| Compound | Space group | Case | Theory | Remark | Result |
|---|---|---|---|---|---|
| SrLa2SnO6 | R3 | Ce substituting for La (site 2 of 2), 1 in 8 | PBEsol+SOC | doubtful: the moment doesn't fit the electron count, so bands are partly filled on this k-mesh | M_tot per cell 0.872 μ_B; maximum atom-resolved spin moment 0.841 μ_B; maximum on-site orbital magnetic moment (absolute value) 0.588 μ_B |
| TiHfGe | P-62m | - | GGA-PBEsol | - | N(E) within ~0.2 eV of EF 0.522 states/eV per atom; GH 88.17 GPa; aggregate Young's modulus Y (VRH) 220.4 GPa; elastic constant C11 266.3 GPa; elastic constant C12 80.50 GPa; elastic constant C13 107.7 GPa |
| Ga6Ti5Hf | Immm | - | SevenNet-0 (machine-learned potential) | - | volume 16.2 Å^3/atom |
| TiYGe (100) surface | I4/mmm | 6.0 Å thick | HSE12 | - | magnetic moment per atom 0.55 μB/atom |
| Zn3Sb2O6 | P21/c | - | r²SCAN | - | volume 16.3 Å^3/atom |
| Cu2LiSi (110) surface | Fm-3m | 6.0 Å thick | optB88-vdW | - | N(E) within ~0.2 eV of EF 0.398 states/eV per atom |
| YBa2S3 | - | (10-10)-oriented film, ≈14-Å-thick layer with the outermost Ba substituted by Ca, indices in the ordered crystal's lattice basis | HSE12s+SOC | - | N(E) within ~0.2 eV of EF 0.303 states/eV per atom |
| AlPtRhMn | F-43m | - | PET-OMat-S (machine-learned potential) | doubtful: the cell is unstable against strain in DFT | polycrystalline longitudinal sound velocity 4.475 km s⁻¹; polycrystalline shear wave velocity 1.718 km s⁻¹; θD from elastic constants 239.2 K |